DFT results

- orthorhombic Hf1 O2 (space group Pca2₁, #29), Ti_Hf-Mg_Hf, charge -1, spin 1/2, about C1 symmetry, nucleus: O with 1 Mg at 2.08 Å and 2 Hf at 2.24 to 2.25 Å, with the most spin: hybrid DFT (HSE06) (remark: this charge is never the stable one; the electron may be partly the host's own) isotropic ¹⁷O hyperfine coupling a -47.9 MHz, axial ¹⁷O hyperfine coupling b (A∥ = a + 2b) -126 MHz, quadrupole coupling eQVzz/h of ¹⁷O -14.4 MHz, field-gradient asymmetry η 0.08, net spin on the atom (in its Voronoi cell) 0.846 electrons, net s spin on the atom (in its PAW sphere) 0.012 electrons